H-transfer step HCOOH(ad) + hfac(ad) → HCOO(ad) + hfacH(ad) on the (100) facet of Ir, Hhfac: hexafluoroacetylacetone (enol), hfac: hexafluoroacetylacetonate; RPBE//rev-vdW-DF2; activation barrier from the separately adsorbed reactants 0.45 eV
the reaction Al(CH3)3* + MoF6* → Al(CH3)3F* + MoF5* on Mo(111); r²SCAN+rVV10//rev-vdW-DF2 (remark: the same calculation in rev-vdW-DF2 missed its lab check; the path may rise further; a lower minimum lies just before the saddle; only an estimate, as no saddle converged; further bonds break past the saddle); activation barrier from the separately adsorbed reactants 0.14 eV